First-principles data

Formula; Space group; Case; Method; Remark; Highest phonon wavenumber at q = 0 (without LO–TO splitting) [cm⁻¹]
Mg2CaBN3; #194; -; MACE-MPA-0 (machine-learned potential); without LO-TO splitting; 1779
intermetallic Mo2Ru4AgAl; #166; uniaxially strained by -3.6% along [0001]; PET-OMat-S (machine-learned potential); without LO-TO splitting; 394
Pb3SeO4I2; Amm2; -; r2SCAN meta-GGA; without LO-TO splitting; 587
CdSe; P42/mnm; +2.4% shear strain between [110] and [001]; HSE12; without LO-TO splitting; 192
HfTiSi2S8; #119; uniaxially strained by -1.5% along [100]; r2SCAN meta-GGA; without LO-TO splitting; 608
NiCu4Sn; F-43m; -; PET-OMat-S (machine-learned potential); without LO-TO splitting; 353
tantalum vanadium germanide Ta2V3Ge; #166; -; MACE-MPA-0 (machine-learned potential); without LO-TO splitting; 290
Zr3Ti6CN2; C2/m; +0.8% biaxial strain in the (001) plane; PET-MAD-S 1.6 (machine-learned potential); without LO-TO splitting; 629
In2AlAs2Sb; I-4m2; at 1.5 GPa; r2SCAN meta-GGA; without LO-TO splitting; 338
intermetallic HfMnAu4; #12; -; GGA-PBEsol; without LO-TO splitting; 190
intermetallic NaBaHgBi; #216; -; GGA-PBEsol; without LO-TO splitting; 120
Fe3PbSi2; P-6m2; -; GGA-PBEsol; without LO-TO splitting; 343